Calculated properties

r²SCAN shifted to the HSE06 gap gives Nd2GeB2O8 [Pbcn, no. 60] a long-wavelength index of refraction of 1.84, an ε∞ of 3.37, a refractive index at 589 nm of 1.86, an optical birefringence (λ → ∞) of 0.045, a birefringence (λ = 589 nm) of 0.047 and an Abbe coefficient of 59.
r2SCAN meta-GGA predicts that Sr2Cu2ZnO2Se2 [I4/mmm, no. 139] has a B0 of 81 GPa.
r2SCAN meta-GGA predicts that Y2Ir2Al [C2/c] has an unscreened free-carrier plasma energy ħω_p of 2.39 eV, a lowest bare plasma energy over all polarisations of 1.70 eV, a lowest plasmon energy of 14.23 eV, a −ε1/ε2 at 633 nm of 0.03, a solar absorptivity of the opaque material of 46 % and a luminous transmittance of a 10 nm thick film of 31 %.
r²SCAN+rVV10 gives Y3GaTe2 [Immm] a single-crystal elastic constant C44 of 30.7 GPa, a single-crystal elastic constant C55 of 64.8 GPa and a single-crystal elastic constant C66 of 25.6 GPa.
r²SCAN+rVV10 gives Ce2PICl [P3m1, no. 156] a total DOS at the Fermi energy calculated with SOC of 0.45 per eV per atom.
r2SCAN meta-GGA gives CsSnF3 [Pnma, no. 62] a formation energy relative to the convex hull of 10 meV/atom, a cohesive energy Ec of 4.02 eV/atom, a ρ of 4.58 g cm⁻³ and a formation energy per atom including spin-orbit coupling of -2.699 eV/atom.
r²SCAN+rVV10 gives In7Br9 [Pa-3, no. 205] a modulus of rigidity (G) of 9.3 GPa, an elastic modulus of 23.9 GPa, a Poisson's ratio ν of 0.28, a ρ of 5.11 g cm⁻³, a hydrostatic bulk modulus of 18.1 GPa and a universal anisotropy index A^U of 0.08.
r²SCAN+rVV10 predicts that Sc2BiTe [R-3m, no. 166] has a modulus of rigidity (G) of 38.6 GPa, an elastic modulus of 97.2 GPa, a Poisson's ratio ν of 0.26, a ρ of 6.81 g cm⁻³, a hydrostatic bulk modulus of 66.9 GPa and a universal anisotropy index A^U of 1.3.
r2SCAN meta-GGA gives Y2Pt6B [R-3m] an interband ε2 averaged over 800–2500 nm of 28.
r2SCAN meta-GGA gives Sc6GeP2S3 [C2/m, no. 12] a nearest-neighbour bond length d(Sc–P) of 2.60 angstrom, a nearest-neighbour bond length d(Sc–Ge) of 2.65 angstrom and a nearest-neighbour bond length d(Sc–S) of 2.65 angstrom.
r2SCAN meta-GGA predicts that TiNb12In3 [Pmmm] has a reflectance at 450 nm of 56 %, a reflectance at 550 nm of 59 %, a reflectance at 633 nm of 60 % and a reflectance at 650 nm of 61 %.
r2SCAN meta-GGA gives InCr5S8 [C2/m] a modulus of rigidity (G) of 37.5 GPa, an elastic modulus of 93.6 GPa, a Poisson's ratio ν of 0.25, a ρ of 4.06 g cm⁻³, a hydrostatic bulk modulus of 59.6 GPa and a universal anisotropy index A^U of 0.49.
r²SCAN+rVV10 shifted to the HSE06 gap gives RbSmGeS4 [P21/m] (remark: 4f levels left out) a direct absorption onset at α = 1 μm⁻¹ of 3.66 eV, a theoretical absorption edge offset above Eg of 0.54 eV, a direct absorption onset at α = 10 μm⁻¹ of 4.22 eV, a direct-transition absorption coefficient α(589 nm) of 0.00 per μm and an ideal PCE at 0.5 μm absorber thickness (direct transitions only) of 0.8 %.
r²SCAN+U shifted to the HSE06 gap predicts that Na2CaMoF8 [Pmmm] has a n (E ∥ a, λ = 589 nm) of 1.60, a refractive index nb at 589 nm of 1.57 and a real part of the refractive index for E ∥ c at 589 nm of 1.59.
r²SCAN+rVV10 gives K2Li2ThTe4 [C2/m] a Vzz at the K nucleus of -0.38 ×10²¹ V/m², an asymmetry parameter of the electric field gradient at K of 0.45, a K quadrupolar coupling magnitude of 0.558 MHz, a highest NQR transition frequency for K of 0.288 MHz, a Vzz at the Li nucleus of 0.025 ×10²¹ V/m² and an asymmetry parameter of the electric field gradient at Li of 0.98.
r²SCAN + spin-orbit coupling predicts that RbPtPaSe3 [Cmcm] has a hole-band spin splitting of 0.00 meV, a valence-band spin-splitting constant of 0.00 eV Å, a spin-splitting energy ΔE (CB) of 0.00 meV and a linear spin-splitting coefficient of the conduction band of 0.00 eV Å.